First-principles data

Th-Pt-Al compound ThPt<sub>2</sub>Al (P6<sub>3</sub>/mmc), (10-12)-oriented surface by r2SCAN meta-GGA -> vacuum work function 3.93 eV
Mo-Zn compound MoZn<sub>3</sub> (Pm-3m) by r2SCAN meta-GGA -> magnetic moment 0.00 μB per atom
calcium bismuth selenide (Ca<sub>2</sub>Bi<sub>2</sub>Se<sub>5</sub>) (P-3m1) by r²SCAN+rVV10 -> bulk elastic modulus 38 GPa
Be<sub>2</sub>SnSiP<sub>4</sub> (I-4) by HSE06 hybrid DFT -> magnetic moment 0.00 μB per atom
tin telluride (SnTe<sub>2</sub>) (P-3m1) by r²SCAN+rVV10 -> atomic volume 32.3 A^3/atom
SeF<sub>6</sub> (R-3), (2-1-16)-oriented surface by r²SCAN+rVV10 -> surface energy per unit area 0.12 J/m²
Ce<sub>3</sub>GeTe<sub>2</sub> (C2/m), (10-1)-oriented surface by r2SCAN meta-GGA -> r2SCAN molecular adsorption energy of NH<sub>3</sub> -0.98 eV
bismuth tin selenide (Bi<sub>2</sub>Sn<sub>3</sub>Se<sub>6</sub>) (R-3m), neutral vacancy on the Se sublattice (VSe), Se-rich conditions by r²SCAN+rVV10 -> E<sub>f</sub> 1.90 eV
scandium telluride (Sc<sub>2</sub>Te<sub>3</sub>) (Fddd), NSP calculation by r2SCAN meta-GGA -> calculated density 5.17 g/cm^3, cohesive energy E<sub>c</sub> 4.41 eV/atom; vs expt.: Sc2Te3 (phase not stated): density 5.29 g/cm³, cohesive energy 4.38 eV per atom (heats of formation)
Ca-Ni compound Ca<sub>2</sub>Ni<sub>7</sub> (R-3m) by r2SCAN meta-GGA -> E<sub>f</sub> -0.10 eV/atom
titanium vanadium oxide (TiV<sub>2</sub>O<sub>4</sub>) (Cmmm) by HSE06 hybrid DFT -> magnetic moment 0.00 μB per atom
manganese chromium oxide (Mn<sub>2</sub>CrO<sub>4</sub>) (C2/c) by HSE06 hybrid DFT -> E<sub>f</sub> -2.13 eV/atom
lanthanum chromium molybdenum oxide (La<sub>36</sub>CrMo<sub>5</sub>O<sub>72</sub>) (P-1) by r2SCAN meta-GGA -> E<sub>f</sub> -3.40 eV/atom
cesium bismuth selenide (Cs<sub>3</sub>Bi<sub>7</sub>Se<sub>12</sub>) (Cm) by r²SCAN+rVV10, with faces that a learned potential relaxed and DFT didn't -> energy of formation of a 5 nm nanocrystal based on surface slabs optimised with an ML potential instead of DFT -0.628 eV/atom
Co-Pt-Be compound CoPtBe<sub>2</sub> (Fm-3m) by r2SCAN meta-GGA -> E<sub>f</sub> -0.56 eV/atom
Sr3SbAs2 (P-62m) by the study of doping limits (r²SCAN+rVV10, against HSE06's band edges) -> E<sub>C</sub> − E<sub>F</sub> at the n-type doping limit 0.10 eV, p-type pinning energy relative to the VBM -0.30 eV, min(n-type doping limit below CBM, p-type doping limit above VBM) -0.30 eV